{"formula": "Bi6TeO12", "sg": "#148", "case": "P incorporated on the O sublattice (next to 1 Te), sublattice concentration 1/24", "xc": "DFT-r2SCAN", "total spin moment per cell [μ_B]": 1, "largest local spin magnetic moment μ_spin [μ_B]": 0.475}
{"formula": "La2YLuO6", "sg": "#14", "case": "Mg incorporated on the Lu sublattice, sublattice concentration 1/4", "xc": "DFT-HSE06", "total spin moment per cell [μ_B]": 1, "largest local spin magnetic moment μ_spin [μ_B]": 0.144}
{"formula": "Mo2VSe2Te4", "sg": "P3m1", "case": "neutral Se-on-Te antisite (site 1 of 4), 36-atom cell", "xc": "rMS-RPBEl", "total spin moment per cell [μ_B]": 4.075, "largest local spin magnetic moment μ_spin [μ_B]": 1.233}
{"formula": "rhombohedral Al4C3", "sg": "R-3m", "case": "W substituting for Al (4-fold site), 1 in 28", "xc": "DFT-PBEsol", "total spin moment per cell [μ_B]": 1, "largest local spin magnetic moment μ_spin [μ_B]": 0.355}
{"formula": "Ag2Al2S3Se", "sg": "#5", "case": "Sb incorporated on the S sublattice (site 1 of 2), sublattice concentration 1/12", "xc": "DFT-PBEsol", "remark": "doubtful", "total spin moment per cell [μ_B]": 0.106, "largest local spin magnetic moment μ_spin [μ_B]": 0.026}
{"formula": "thortveitite (Sc2Si2O7)", "sg": "#12", "case": "Pb incorporated on the Sc sublattice, with 16.7% lead", "xc": "DFT-PBEsol", "total spin moment per cell [μ_B]": 1, "largest local spin magnetic moment μ_spin [μ_B]": 0.151}
{"formula": "scrutinyite (PbO2)", "case": "Fe incorporated on the Pb sublattice, sublattice concentration 1/8", "xc": "r²SCAN+rVV10", "total spin moment per cell [μ_B]": 3.969, "largest local spin magnetic moment μ_spin [μ_B]": 3.185}
{"formula": "SrSnO3", "sg": "#74", "case": "Mo incorporated on the Sn sublattice, sublattice concentration 1/8", "xc": "rMS-RPBEl", "total spin moment per cell [μ_B]": 2}